DFT results

When the gas-phase ion-pair formation e⁻ + Ru(CO)2(CNMe) → Ru(CO)2⁺ + CNMe⁻ (as loosely held pieces) + e⁻ (CNMe: methyl isocyanide) is calculated with ωB97M-V//ωB97X-D3(BJ) (remark: not checked against measurements; unsure, as CCSD(T) disagrees), the thermochemical threshold energy at 0 K is 9.21 eV.
When the loss of Cl⁻ from MoOCl(OH) on gas-phase electron attachment to leave neutral MoO(OH) is calculated with CCSD(T)//ωB97X-D3(BJ) (remark: not checked against measurements; some of this molecule's thresholds have a large triples correction), the thermochemical threshold energy at 0 K is 0.75 eV.